Simulation summary

- amorphous InGaZnO₄, O atom (bonded to 2 In and 1 Zn; 3.47 Å from the defect) at interstitial H (charge +1; as a hydroxyl; nearest metals Ga at 2.4 Å, Ga at 2.7 Å, Zn at 2.7 Å, Ga at 2.8 Å and Ga at 3.2 Å): LAK on r2SCAN geometries (remark: such values missed their lab check; a learned potential made the glass; includes a lasting rearrangement of the glass) ¹⁷O quadrupole coupling constant (C_Q) 4.56 MHz